Simulation summary

crystal, space group, method, remark, ΔE_mix vs. P63mc ZnS and P63mc HgS [meV/atom]
Hg3ZnS4, P6_3mc, LDA, doubtful: it includes the strain energy of another functional's geometry, 10.68
HgZnS2, Pmc2_1, LDA, doubtful: it includes the strain energy of another functional's geometry, 14.31
HgZn3S4, P6_3mc, HSE06, doubtful: it includes the strain energy of another functional's geometry, 9.55